V₃RuRh₄ (Amm2, No. 38), Mn at the vanadium position (site 1 of 3), 1-in-12 replacement / r2SCAN+rVV10 (remark: doubtful: the cells may be in different spin or electronic states, so their differences needn't come from the stated change) / electronic DOS in a window of about ±0.4 eV centered on the Fermi energy 0.812 states/eV per atom / net spin magnetic moment per cell 9.591 μB
FeRh2Al3 (P4/mmm), neutral Rh vacancy, 24-atom cell, from the pure elements / LDA (remark: doubtful: it includes the strain energy of another functional's geometry) / E_f 2.45 eV
Mn₂CoZn, slab cut parallel to the (110) plane, ~8 Å thick / PBEsol+DMFT / largest screened d-shell local moment in the paramagnetic phase 3.634 μB / largest instantaneous d-electron local moment 3.761 μB
ScNiSn, (100) film, about 10 Å thick / HSE06 / electron work function 4.32 eV
Sc₃AgAu₂Al₃ (P31c, No. 159) / HISS (remark: doubtful) / mixing enthalpy with respect to P-62c ScAuAl and P-62c ScAgAl -2.824 meV per atom
ZrAuGe₂ (P4/nmm, No. 129) / GGA-PBEsol / cell length a 3.897 angstrom / lattice constant c 9.304 angstrom / D_calc 10.19 g/cc / ⟨dNN⟩ 2.766 angstrom / min. internuclear distance 2.748 angstrom
Y2VO5 (C2/c) / r2SCAN+rVV10 (remark: doubtful: it includes the strain energy of another functional's geometry) / formation energy per atom -3.47 eV per atom
HfZrMoN₃ (P-6m2, No. 187), Ta at the Zr position (site 1 of 2), 1-in-8 replacement / GGA-PBEsol / electronic DOS in a window of about ±0.4 eV centered on the Fermi energy 0.514 states/eV per atom
Sr₄N₂BrI (R-3m, No. 166) / r²SCAN / calculated largest gap near EF 2.273 eV / calculated electronic gap between occupied and empty levels 2.273 eV
InSe2 (C2/m), sheet, 2 layers / HSE06+D3 / CBM depth below vacuum 4.87 eV
TaTe2Br2 (C2/m), (010) surface, 12.5 Å film / HSE06 (remark: doubtful: it includes the strain energy of another functional's geometry) / surface energy γ -0.06 J m-2
MnCo2Ge (Fm-3m), As substituting for Co, 25% As / r2SCAN+rVV10 / electronic DOS in a window of about ±0.4 eV centered on the Fermi energy 0.551 states/eV per atom / electron spin polarization in an energy window around EF -25.46 % / net spin magnetic moment per cell 9.886 μB / maximum local spin moment 3.635 μB